Simulation summary

crystal	symmetry	case	functional	remark	result
Be₂Zn₃SSe₄	Cm, No. 8	(010) face, film thickness 7.6 Å	HSE06	-	calculated smallest direct gap 3.593 eV
LaYAg₂	Fm3̄m, No. 225	-	r2SCAN	-	density of states within about 0.4 eV of the Fermi level 0.843 states/eV per atom
delafossite CuInO₂	-	S dopant on an O site, doped with 12.5% sulfur	DD-r2SCANH	-	calculated widest gap near the Fermi level 2.279 eV; calculated gap between filled and empty levels 2.279 eV
ilmenite-type MgGeO₃	-	P dopant on an O site, 1 out of 24	LDA	-	calculated gap between filled and empty levels 0.603 eV
BaNiSi	P4/nmm, No. 129	(101) face, film thickness 11.1 Å	PBEsol	-	density of states within about 0.2 eV of the Fermi level 0.768 states/eV per atom
Sc₃Au₂CuZn₃	P31m, No. 157	neutral Au-site vacancy, relative to the pure elements, supercell of 27 atoms	BEEF-vdW	doubtful: it includes the strain energy of another functional's geometry	formation energy 1.72 eV
Ge₄C	R3̄m, No. 166	(112̄0) face, film thickness 7.4 Å	PBEsol	-	calculated band gap 0.00 eV
LiFeO₃	R3̄, No. 148	-	WC	-	calculated widest gap near the Fermi level 0.809 eV; calculated gap between filled and empty levels 0.809 eV
CsMoO₃	P2₁/m, No. 11	-	r2SCAN+rVV10	-	largest spin moment on one atom 0.910 μB
Ca₃HfTi₂Ir₃Ga₃	Imm2, No. 44	-	HSE06	-	density 9.654 g/cm³; mean distance to the nearest neighbour 2.766 Å; lattice constant a 4.579 Å; lattice constant b 13.70 Å; lattice constant c 6.473 Å; mean distance from Ti to its 8 nearest neighbours 2.777 Å
Sr₂Cu	I4/mcm, No. 140	Mn dopant on a Cu site, 1 out of 8	HSE06	-	substitution energy 0.52 eV
Cu₂Al₃	P3̄m1, No. 164	Cd dopant on a Cu site, 1 out of 12	PBEsol	-	substitution energy 1.93 eV
HfGe3O8	C2/m	Ga substituting for Ge (site 2 of 2), 1 in 9	PBEsol	-	substitution energy 1.11 eV
Ta₆W	C2/m, No. 12	-	PET-OMAD-S (machine-learned potential)	-	formation energy -0.02 eV per atom
Nb₂O₅	C2/m, No. 12	-	r2SCAN	-	bulk modulus 63 GPa
Hf₅NbAl₂C₄	P3m1, No. 156	-	PBEsol	-	density of states within about 0.4 eV of the Fermi level 0.282 states/eV per atom
SrAgCrTe₃	P2₁/m, No. 11	(010) face, film thickness 8.4 Å	HSE06	-	electron affinity 4.44 eV
Ru₃RhAl₄	P4/mmm, No. 123	-	r2SCAN+SOC	-	density of states within about 0.2 eV of the Fermi level 0.590 states/eV per atom
Co3Ni	Pmmn	-	HSE06	doubtful: it includes the strain energy of another functional's geometry	formation energy -0.01 eV per atom
IrCo₂Ga	F4̄3m, No. 216	-	MACE-MPA-0 (machine-learned potential)	-	bulk modulus 209 GPa
Cu₂RhSe₄	P2/m, No. 10	Cl dopant on a Se site (next to 2 Cu and 2 Rh), 1 out of 16	HSE06	-	density of states within about 0.4 eV of the Fermi level 0.270 states/eV per atom
PtNiAgAl₃	P3m1, No. 156	neutral Pt-site vacancy, relative to the pure elements, supercell of 24 atoms	HSE06	doubtful: it includes the strain energy of another functional's geometry	formation energy 1.61 eV
Co2CuAl2	I4/mmm	-	vdW-DF2	doubtful: it includes the strain energy of another functional's geometry	formation energy -0.18 eV per atom
TeSe₂	C2, No. 5	neutral interstitial Te, 24 atoms per supercell	HISS	-	calculated widest gap near the Fermi level 1.185 eV; calculated gap between filled and empty levels 1.185 eV
BeCdZn₂S₄	R3m, No. 160	-	r2SCAN	-	lattice constant a 3.788 Å; lattice constant c 37.86 Å
double perovskite Ba₂CdReO₆	-	Lu dopant on a Ba site, 1 out of 8	PBEsol	-	density of states within about 0.4 eV of the Fermi level 0.408 states/eV per atom; spin polarisation near the Fermi level 55.83 %; net spin moment of the cell 4.963 μB; largest spin moment on one atom 0.597 μB
NaBe₄As₃	R3̄m, No. 166	neutral Na-site vacancy, 32 atoms per supercell	r2SCAN	-	mean outward shift of the defect site's first shell of neighbours -0.013 Å; largest shift of a host atom 0.115 Å
Sn₃PtS₇Se	Cm, No. 8	In dopant on a Sn site (next to 6 S), 1 out of 6	PBEsol	doubtful	calculated widest gap near the Fermi level 0.776 eV
ZnGaSnSb₃	Imm2, No. 44	-	PBEsol	-	density of states within about 0.2 eV of the Fermi level 0.052 states/eV per atom
Fr2ScTlBr6	Fm-3m	I substituting for Br, 1 in 24	HSE06	-	substitution energy 0.61 eV
La4Ti3O12	R-3	Y substituting for La (6-fold site), 1 in 12	r2SCAN	-	lattice constant a 5.551 Å; lattice constant c 26.17 Å; change in volume per atom -0.559 %
ordered Sn₁.₅GeSi₀.₅N₄	R3m, No. 160	neutral N-site vacancy (site 4 of 4), relative to the pure elements, supercell of 56 atoms	PBEsol	-	formation energy 1.48 eV